Q: What does r2SCAN+D3(BJ)-ATM give for a two-dimensional (2D) nanosheet of rhombohedral Sn₂HfS₃Se₃ (space group R3, #146) (3-layer-thick film) (remark: doubtful)?
A: The ionization potential (IP) is 6.11 eV.

Q: What does hybrid DFT (HSE06) give for a (100)-oriented surface of orthorhombic Hg₄CdSe₃Te₂ (space group Imm2, #44) (6.7-Å-thick slab)?
A: The ionization potential (IP) is 5.53 eV.

Q: What does r2SCAN+D4 give for the (010) surface of Mg3S2Se (space group Immm) (5.3 Å film)?
A: The ionization potential (IP) is 5.49 eV.

Q: What does N12-SX give for a (100)-oriented surface of tetragonal Hg₃STe₂ (space group I4̄m2, #119) (4.5-Å-thick slab)?
A: The ionization potential (IP) is 5.22 eV.

Task: estimate the optB88-vdW result for a (001)-oriented surface of monoclinic GaKSe₂ (space group C2/c, #15) (10.7-Å-thick slab).
Answer: ionization potential (IP) 5.24 eV

Task: estimate the hybrid DFT (HSE06) result for a (110)-oriented surface of full-Heusler AuBa₂Sb (11.5-Å-thick slab).
Answer: ionization potential (IP) 3.22 eV

Task: estimate the TM result for a (112̄0)-oriented surface of hexagonal AuCaAs (space group P6₃mc, #186) (8.8-Å-thick slab).
Answer: ionization potential (IP) 4.22 eV

Q: What does DFT (r2SCAN) give for a (100)-oriented surface of monoclinic AlB₅N₆ (space group C2, #5) (4.0-Å-thick slab)?
A: The ionization potential (IP) is 6.69 eV.

Q: What does mBEEF give for a (100)-oriented surface of tetragonal ZnHg₂STe₂ (space group I4̄m2, #119) (6.5-Å-thick slab)?
A: The ionization potential (IP) is 5.34 eV.

Q: What does rev-vdW-DF2 give for a two-dimensional (2D) nanosheet of monoclinic Ga₂InTe₃ (space group C2/m, #12) (2-layer-thick film)?
A: The ionization potential (IP) is 5.16 eV.

Task: estimate the rVV10 result for a two-dimensional (2D) nanosheet of triclinic AsNbO₄ (space group P1̄, #2) (number of layers: 1).
Answer: ionization potential (IP) 6.49 eV

Task: estimate the LAK result for a (100)-oriented surface of rhombohedral SnCd₂Pb₂Se₅ (space group R3̄m, #166) (10.7-Å-thick slab).
Answer: ionization potential (IP) 4.40 eV

Task: estimate the hybrid DFT (HSE06) result for a substitutional vanadium impurity at the Ti site in a sheet of TiCl₂ (1 of 12 replaced) (remark: doubtful).
Answer: ionization potential (IP) 4.63 eV

Q: What does LAK give for the (100) surface of In3PAs2 (space group Imm2) (8.5 Å film)?
A: The ionization potential (IP) is 5.33 eV.

Q: What does HISS+SOC give for a (101̄1)-oriented surface of hexagonal La₂O₃ (11.8-Å-thick slab)?
A: The ionization potential (IP) is 3.11 eV.

Q: What does HSE12s give for a (101̄0)-oriented surface of trigonal Pb₃Se₂Te (space group P3̄m1, #164) (11.4-Å-thick slab)?
A: The ionization potential (IP) is 5.19 eV.

Task: estimate the r2SCAN+D3(BJ)-ATM result for V_{S}⁰ (site 2 of 3) in a sheet of ZnPS₃ (30-atom host supercell) (remark: doubtful).
Answer: ionization potential (IP) 6.64 eV

Q: What does DFT (PBEsol) give for a (101̄0)-oriented surface of trigonal MgSr₂S₃ (space group P3̄m1, #164) (10.5-Å-thick slab)?
A: The ionization potential (IP) is 4.38 eV.

Task: estimate the DFT-LDA result for a (110)-oriented surface of orthorhombic SnZrS₄ (space group Imma, #74) (5.1-Å-thick slab).
Answer: ionization potential (IP) 6.20 eV

Task: estimate the HSEsol result for a (100)-oriented surface of orthorhombic Na₂CsH₃ (space group Immm, #71) (8.2-Å-thick slab).
Answer: ionization potential (IP) 4.52 eV

Task: estimate the AM05 result for a (112̄0)-oriented surface of rhombohedral Cd₃MgS₂Se₂ (space group R3m, #160) (6.3-Å-thick slab).
Answer: ionization potential (IP) 5.64 eV

Q: What does DFT (PBEsol) give for a (010)-oriented surface of monoclinic Sn₂BaTe₃ (space group C2/c, #15) (9.9-Å-thick slab)?
A: The ionization potential (IP) is 4.14 eV.

Q: What does optB88-vdW give for a (110)-oriented surface of monoclinic Mg₂Si₃O₈ (space group C2/m, #12) (9.4-Å-thick slab)?
A: The ionization potential (IP) is 7.73 eV.

Q: What does HSE12s give for a two-dimensional (2D) nanosheet of monoclinic SnTi₂Hf₂S₁₀ (space group C2/m, #12) (2-layer-thick film)?
A: The ionization potential (IP) is 7.03 eV.